Relaxed structures from a DFT study of the reaction Si2Cl6* → 2 SiCl3* on Si-terminated TaSi2(10-12) precovered with 7.9 Cl per nm²

They can include metastable forms and reference structures, such as a clean host or a free molecule. Learned potentials proposed many of the starting structures, and made any amorphous part.

A slab (Cl12Si60Ta27), relaxed in rev-vdW-DF2 with the first 45 atoms held:
99
Lattice="14.3049 0 0 -4.6427 10.6756 0 0 0 27.5" pbc="T T F"
Si 10.787 1.638 6
Si 6.519 2.264 6.038
Si -0.298 5.197 6
Si 9.74 5.822 6.038
Si 2.923 8.755 6
Si -1.344 9.381 6.038
Si 13.721 0.529 6.488
Si 2.636 4.087 6.488
Si 5.857 7.646 6.488
Ta 8.317 0.564 6.88
Si 4.068 1.101 6.86
Ta 11.538 4.123 6.88
Si 7.289 4.66 6.86
Ta 0.454 7.681 6.88
Si 10.509 8.218 6.86
Ta 0.257 3.004 7.31
Ta 3.478 6.563 7.31
Ta 6.698 10.121 7.31
Ta 1.67 0.107 7.74
Ta 4.891 3.665 7.74
Ta 8.112 7.224 7.74
Si 9.069 3.049 7.759
Si -2.015 6.607 7.759
Si 1.205 10.166 7.759
Si 12.182 1.921 8.132
Si 1.098 5.48 8.132
Si 4.319 9.038 8.132
Si 6.761 2.045 8.581
Si 2.493 2.671 8.62
Si 9.981 5.604 8.581
Si 5.714 6.229 8.62
Si -1.103 9.162 8.581
Si 8.935 9.788 8.62
Si 9.695 0.936 9.069
Si -1.389 4.494 9.069
Si 1.831 8.053 9.069
Si 0.042 1.508 9.442
Si 3.263 5.067 9.442
Si 6.483 8.625 9.442
Ta 4.291 0.971 9.461
Ta 7.512 4.53 9.461
Ta 10.733 8.088 9.461
Ta 10.536 3.411 9.891
Ta -0.548 6.97 9.891
Ta 2.672 10.528 9.891
Ta 11.941 0.495 10.239
Si 5.038 3.426 10.311
Ta 0.869 4.059 10.31
Ta 4.088 7.634 10.297
Si -2.812 10.593 10.305
Si 8.291 7.015 10.358
Si 8.163 2.313 10.687
Si 11.379 5.878 10.695
Si 0.314 9.441 10.697
Si 1.694 6.642 11.145
Si 9.176 9.595 11.111
Si 2.699 2.446 11.205
Si 5.901 5.999 11.217
Si 12.759 3.059 11.262
Si 4.913 10.183 11.31
Si 5.641 1.357 11.708
Si -2.193 8.48 11.699
Si 8.899 4.926 11.778
Ta 0.286 1.369 11.957
Ta 3.503 4.973 11.981
Si -0.774 5.457 12.085
Ta 6.777 8.526 12.074
Si 2.514 9.083 12.136
Si 10.275 1.925 12.161
Ta 3.3 0.235 12.426
Ta 6.533 3.77 12.383
Ta 9.725 7.437 12.541
Si 12.202 0.756 12.816
Ta 7.872 0.896 12.84
Ta 0.081 7.934 12.808
Si 1.195 4.334 12.893
Ta 11.175 4.43 12.874
Si 4.085 7.451 12.92
Si 4.096 2.726 13.182
Si 7.336 6.278 13.23
Si -3.667 9.867 13.205
Si -2.266 6.775 13.48
Si 0.905 10.265 13.514
Si 8.803 3.169 13.706
Si 2.006 6.446 13.827
Si 8.339 9.497 13.946
Cl 0.658 2.663 14.173
Si 5.517 8.682 14.298
Cl 6.103 5.007 14.627
Cl 4.706 10.638 14.823
Cl 8.945 6.517 14.875
Cl -2.305 10.457 14.89
Cl 11.952 3.931 15.035
Cl 6.366 0.804 15.101
Cl -1.032 7.438 15.131
Cl 8.793 3.24 15.809
Cl 2.345 5.991 15.855
Cl 8.351 9.846 15.994
Cl 5.58 7.879 16.204
